DFT results

crystal & functional & remark & normal component of the film's electronic dielectric tensor \\
\hline
LaOBr(001)/RuO2(100) interface & r2SCAN+rVV10 & this method missed its lab check & 4.27 \\
SrTiO3(110) (distorted by relaxation)/ML MoS2 interface & r2SCAN+rVV10 & this method missed its lab check & 5.48 \\
AlF3(01-12)/cubic TaN(100) interface & r2SCAN+rVV10 & this method missed its lab check & 1.98 \\
MgAl2O4(100)/TiAl(110) interface & r2SCAN+rVV10 & this method missed its lab check & 2.94 \\
CaF2(111)/hexagonal Co(0001) interface & r2SCAN+rVV10 & this method missed its lab check & 2.21 \\
MgF2(101)/Fe(110) interface & r2SCAN+rVV10 & this method missed its lab check & 1.98 \\
La2Zr2O7(110)/Au(111) interface & r2SCAN+rVV10 & this method missed its lab check & 4.48 \\
cubic HfO2(110) (distorted by relaxation)/Al(110) interface & r2SCAN+rVV10 & this method missed its lab check & 4.65 \\